Simulation summary

At the anisotropic Eliashberg theory in r2SCAN level, Rh3H8 (I4/mmm) shows an anisotropic Eliashberg T_c (r2SCAN) of 0.1 K.

At the anisotropic Eliashberg theory in r2SCAN level, DyRh3B2 (P6/mmm) shows an anisotropic Eliashberg T_c (r2SCAN) of 5.7 K.

At the anisotropic Eliashberg theory in r2SCAN level, ScAl2B4 (Immm) shows an anisotropic Eliashberg T_c (r2SCAN) of 0.0 K.

According to anisotropic Eliashberg theory in r2SCAN, Th3ScPb3Bi (R3m) has an anisotropic Eliashberg T_c (r2SCAN) of 0.0 K.

At the anisotropic Eliashberg theory in r2SCAN level, MgAl3 (Pm-3m) shows an anisotropic Eliashberg T_c (r2SCAN) of 0.4 K.

According to anisotropic Eliashberg theory in r2SCAN, Ba4HgGa (P4/mmm) has an anisotropic Eliashberg T_c (r2SCAN) of 0.1 K.

At the anisotropic Eliashberg theory in r2SCAN level, ordered Sr0.5Ca0.5Rh2 (F-43m) shows an anisotropic Eliashberg T_c (r2SCAN) of 17.5 K.

According to anisotropic Eliashberg theory in r2SCAN, YZrNbH3 (P4/nmm) has an anisotropic Eliashberg T_c (r2SCAN) of 4.2 K.

According to anisotropic Eliashberg theory in r2SCAN, SrLaRh4 (F-43m) has an anisotropic Eliashberg T_c (r2SCAN) of 0.8 K.